formula & case & functional & remark & result \\
\hline
SiO2 on Si0.5Ge0.5(001) coherently strained to Si & Si dangling bond (backed by two Si and one Ge, a model of the Pb1 centre) near the interface, 1.0 Å into the Si0.5Ge0.5 from interface 1, total charge 0, reaction: Si• + H2O → Si-OH + H & HSE06 & one path at one site in one model; the bonds that change differ from those named; the released atom ends up bonded, not free; an end point may not be fully relaxed; not checked against measurements & energy of the initial state relative to the neutral dangling bond alone and H2O in the gas -0.12 eV; energy of the transition state relative to the neutral dangling bond alone and H2O in the gas 1.68 eV \\
threefold-coordinated Si atom with one dangling bond and three Si neighbours, near the interface between SiO2 and Si(001) (model no. 3) & 0.8 Å into the Si from interface 2, total charge 0, reaction: Si• + H2O → Si-OH + H & r2SCAN & one path at one site in one model; the bonds that change differ from those named; the released atom ends up bonded, not free; an end point may not be fully relaxed; the reactants have a lower arrangement; not checked against measurements & energy of the initial state relative to the neutral dangling bond alone and H2O in the gas -0.08 eV \\
Ge dangling bond backed by two Ge atoms and one Si atom near the interface of SiO2 on Si0.25Ge0.75(001) at its own lattice constant & 0.5 Å into the Si0.25Ge0.75 from interface 2, total charge 0, reaction: Ge• + H2O → Ge-OH + H & RPBE & one path at one site in one model; the released atom ends up bonded, not free; an end point may not be fully relaxed; not checked against measurements & energy of the initial state relative to the neutral dangling bond alone and H2O in the gas 0.07 eV \\